DFT results

At the DFT (PBEsol) level, Zr4InB7 (P-3m1) shows a net moment of 0.0 μB/atom. At the DFT (r2SCAN) level, O5 Rb1 Sb1 Si1 (#33) shows a net moment of 0.0 μB/atom. According to r2SCAN+rVV10, As1 B11 Si2 (#8) has a net moment of 0.0 μB/atom. At the DFT (r2SCAN) level, B19 WIr (Pmma) shows a net moment of 0.0 μB/atom.